Simulation summary

* NiSi2 (space group Fm-3m), Co substituting for Si, 1 in 32: AM05 density of electronic states g(E) within roughly 0.4 eV on either side of the Fermi level 0.296 states/eV per atom
* Ca$_2$SnTe$_3$ (space group P-3m1), (10-10) slab, 11.6 Å film: DFT-PBEsol calculated lowest direct bandgap 0.831 eV
* Ba2ZnO3 (space group C2/c), C substituting for O (site 1 of 4), 1 in 12: DFT-PBEsol substitution energy E$_{sub}$ 7.4 eV
* LaPd$_2$Al$_4$Si (space group P4/nmm), copper-on-silicon substitution, 1 in 4: DFT-HSE06 density of electronic states g(E) within roughly 0.4 eV on either side of the Fermi level 0.329 states/eV per atom
* Mg2ZnSSe2 (space group Cmc21), (100) surface, 18.5 Å film: HISS+SOC conduction band minimum below the vacuum level 3.0 eV
* Ni$_2$Au$_3$CuSn$_6$ (space group P-31m), (11-20) slab, 3.6 Å film: DFT-r2SCAN average nearest-neighbour interatomic distance 2.581 angstrom, slab thickness between the outermost nuclei 2.915 angstrom, shortest interatomic distance 2.535 angstrom
* In6TeS2Se3 (space group Cm), sheet, 2 layers: SG4 calculated lowest direct bandgap 1.143 eV
* Ti$_3$TaNb, (110) surface slab, about 10 Å thick (on the ordered crystal's own axes), with V for the outermost Nb: BEEF-vdW WF 3.8 eV